Computed values

At the r²SCAN+SOC level, holes in Cu2ZnGeSe2S2 (space group Fmm2) (remark: The undoped crystal's own electrons and holes change the coefficient by 10 μV/K or more up to 10¹⁸ per cm³ at 600 K and up to 10¹⁹ at 900 K, and the second set's often at heavier doping and lower temperature too. Those values, of which some even have their sign reversed, hang on the gap, and on giving electrons and holes the same relaxation time. r2SCAN usually makes a gap too narrow. HSE06 gives these bands a gap of 1.13 eV) shows a thermopower at 900 K for a doping level of 1e+18 cm⁻³ of -109 μV K⁻¹, a thermopower at 900 K for a doping level of 1e+19 cm⁻³ of 192 μV K⁻¹, a thermopower at 900 K for a doping level of 1e+20 cm⁻³ of 323 μV K⁻¹ and a thermopower at 900 K for a doping level of 1e+21 cm⁻³ of 170 μV K⁻¹.

According to r²SCAN+SOC, hole carriers in Sr₂ScTaS₆ (space group P2₁/c) (remark: The undoped crystal's own electrons and holes change the coefficient by 10 μV/K or more up to 10¹⁸ per cm³ at 900 K, and the second set's often at heavier doping and lower temperature too. Those values hang on the gap, and on giving electrons and holes the same relaxation time. r2SCAN usually makes a gap too narrow. HSE06 gives these bands a gap of 1.62 eV) has a thermopower at 900 K for a doping level of 1e+18 cm⁻³ of 606 μV K⁻¹, a thermopower at 900 K for a doping level of 1e+19 cm⁻³ of 501 μV K⁻¹, a thermopower at 900 K for a doping level of 1e+20 cm⁻³ of 311 μV K⁻¹ and a thermopower at 900 K for a doping level of 1e+21 cm⁻³ of 156 μV K⁻¹.

According to r²SCAN+SOC, n-type conduction in BiAsS₃ (space group Pnma) (remark: The undoped crystal's own electrons and holes change the coefficient by 10 μV/K or more up to 10¹⁸ per cm³ at 900 K, and the second set's often at heavier doping and lower temperature too. Those values hang on the gap, and on giving electrons and holes the same relaxation time. r2SCAN usually makes a gap too narrow. HSE06 gives these bands a gap of 1.29 eV) has a thermopower at 900 K for a doping level of 1e+18 cm⁻³ of -462 μV K⁻¹, a thermopower at 900 K for a doping level of 1e+19 cm⁻³ of -410 μV K⁻¹, a thermopower at 900 K for a doping level of 1e+20 cm⁻³ of -222 μV K⁻¹ and a thermopower at 900 K for a doping level of 1e+21 cm⁻³ of -78 μV K⁻¹.

According to HSE06+SOC, electrons in MgSnP2 (space group I-42d) has a thermopower at 900 K for a doping level of 1e+18 cm⁻³ of -568 μV K⁻¹, a thermopower at 900 K for a doping level of 1e+19 cm⁻³ of -383 μV K⁻¹, a thermopower at 900 K for a doping level of 1e+20 cm⁻³ of -253 μV K⁻¹ and a thermopower at 900 K for a doping level of 1e+21 cm⁻³ of -146 μV K⁻¹.

At the r²SCAN+SOC level, hole carriers in Ba₃CaGe₂O₈ (space group P-3m1) (remark: The holes are so heavy that they may hop rather than move in bands, which the calculation assumes) shows a thermopower at 900 K for a doping level of 1e+18 cm⁻³ of 917 μV K⁻¹, a thermopower at 900 K for a doping level of 1e+19 cm⁻³ of 719 μV K⁻¹, a thermopower at 900 K for a doping level of 1e+20 cm⁻³ of 521 μV K⁻¹ and a thermopower at 900 K for a doping level of 1e+21 cm⁻³ of 325 μV K⁻¹.

At the HSE06+SOC level, hole carriers in Cd₅TeS₄ (space group R3m) shows a thermopower at 900 K for a doping level of 1e+18 cm⁻³ of -61 μV K⁻¹, a thermopower at 900 K for a doping level of 1e+19 cm⁻³ of 197 μV K⁻¹ and a thermopower at 900 K for a doping level of 1e+20 cm⁻³ of 110 μV K⁻¹.

At the r²SCAN+SOC level, n-type conduction in WMoS₄ (space group P-3m1) (remark: The undoped crystal's own electrons and holes change the coefficient by 10 μV/K or more up to 10¹⁸ per cm³ at 900 K, and the second set's often at heavier doping and lower temperature too. Those values hang on the gap, and on giving electrons and holes the same relaxation time. r2SCAN usually makes a gap too narrow. HSE06 gives these bands a gap of 1.33 eV) shows a thermopower at 900 K for a doping level of 1e+18 cm⁻³ of -523 μV K⁻¹, a thermopower at 900 K for a doping level of 1e+19 cm⁻³ of -536 μV K⁻¹, a thermopower at 900 K for a doping level of 1e+20 cm⁻³ of -342 μV K⁻¹ and a thermopower at 900 K for a doping level of 1e+21 cm⁻³ of -155 μV K⁻¹.

According to r²SCAN+SOC, electrons in Si2Te3S (space group Cm) (remark: The undoped crystal's own electrons and holes change the coefficient by 10 μV/K or more up to 10¹⁸ per cm³ at 900 K, and the second set's often at heavier doping and lower temperature too. Those values hang on the gap, and on giving electrons and holes the same relaxation time. r2SCAN usually makes a gap too narrow. HSE06 gives these bands a gap of 1.38 eV) has a thermopower at 900 K for a doping level of 1e+18 cm⁻³ of -478 μV K⁻¹, a thermopower at 900 K for a doping level of 1e+19 cm⁻³ of -370 μV K⁻¹, a thermopower at 900 K for a doping level of 1e+20 cm⁻³ of -186 μV K⁻¹ and a thermopower at 900 K for a doping level of 1e+21 cm⁻³ of -68 μV K⁻¹.

According to r²SCAN+SOC, hole carriers in Ba₂ZnGe₂O₇ (space group P-42₁m) has a thermopower at 900 K for a doping level of 1e+18 cm⁻³ of 815 μV K⁻¹, a thermopower at 900 K for a doping level of 1e+19 cm⁻³ of 617 μV K⁻¹, a thermopower at 900 K for a doping level of 1e+20 cm⁻³ of 419 μV K⁻¹ and a thermopower at 900 K for a doping level of 1e+21 cm⁻³ of 229 μV K⁻¹.

At the HSE06+SOC level, n-type conduction in CaSn(PO₄)₂ (space group C2/m) shows a thermopower at 900 K for a doping level of 1e+18 cm⁻³ of -595 μV K⁻¹, a thermopower at 900 K for a doping level of 1e+19 cm⁻³ of -398 μV K⁻¹, a thermopower at 900 K for a doping level of 1e+20 cm⁻³ of -211 μV K⁻¹ and a thermopower at 900 K for a doping level of 1e+21 cm⁻³ of -86 μV K⁻¹.

According to HSE06+SOC, electrons in ZrMoO5 (space group C2/c) has a thermopower at 900 K for a doping level of 1e+18 cm⁻³ of -703 μV K⁻¹, a thermopower at 900 K for a doping level of 1e+19 cm⁻³ of -505 μV K⁻¹, a thermopower at 900 K for a doping level of 1e+20 cm⁻³ of -310 μV K⁻¹ and a thermopower at 900 K for a doping level of 1e+21 cm⁻³ of -134 μV K⁻¹.

At the HSE06+SOC level, electrons in AlPS4 (space group P222) shows a thermopower at 900 K for a doping level of 1e+18 cm⁻³ of -763 μV K⁻¹, a thermopower at 900 K for a doping level of 1e+19 cm⁻³ of -565 μV K⁻¹, a thermopower at 900 K for a doping level of 1e+20 cm⁻³ of -366 μV K⁻¹ and a thermopower at 900 K for a doping level of 1e+21 cm⁻³ of -167 μV K⁻¹.

According to HSE06+SOC, hole carriers in Ag₃(SO₄)F (space group P-43m) has a thermopower at 900 K for a doping level of 1e+18 cm⁻³ of 811 μV K⁻¹, a thermopower at 900 K for a doping level of 1e+19 cm⁻³ of 612 μV K⁻¹, a thermopower at 900 K for a doping level of 1e+20 cm⁻³ of 416 μV K⁻¹ and a thermopower at 900 K for a doping level of 1e+21 cm⁻³ of 231 μV K⁻¹.

At the r²SCAN+SOC level, n-type conduction in SrTi(AsO₄)₂ (space group C2/m) shows a thermopower at 900 K for a doping level of 1e+18 cm⁻³ of -713 μV K⁻¹, a thermopower at 900 K for a doping level of 1e+19 cm⁻³ of -515 μV K⁻¹, a thermopower at 900 K for a doping level of 1e+20 cm⁻³ of -317 μV K⁻¹ and a thermopower at 900 K for a doping level of 1e+21 cm⁻³ of -130 μV K⁻¹.

According to HSE06+SOC, hole carriers in MgBe₂N₂ (space group P-3m1) has a thermopower at 900 K for a doping level of 1e+18 cm⁻³ of 746 μV K⁻¹, a thermopower at 900 K for a doping level of 1e+19 cm⁻³ of 548 μV K⁻¹, a thermopower at 900 K for a doping level of 1e+20 cm⁻³ of 351 μV K⁻¹ and a thermopower at 900 K for a doping level of 1e+21 cm⁻³ of 171 μV K⁻¹.

At the r²SCAN+SOC level, hole carriers in Rh(SO₄)F (space group P-1) (remark: The undoped crystal's own electrons and holes change the coefficient by 10 μV/K or more up to 10¹⁸ per cm³ at 900 K, and the second set's often at heavier doping and lower temperature too. Those values hang on the gap, and on giving electrons and holes the same relaxation time. r2SCAN usually makes a gap too narrow. HSE06 gives these bands a gap of 3.23 eV) shows a thermopower at 900 K for a doping level of 1e+18 cm⁻³ of 817 μV K⁻¹, a thermopower at 900 K for a doping level of 1e+19 cm⁻³ of 649 μV K⁻¹, a thermopower at 900 K for a doping level of 1e+20 cm⁻³ of 451 μV K⁻¹ and a thermopower at 900 K for a doping level of 1e+21 cm⁻³ of 252 μV K⁻¹.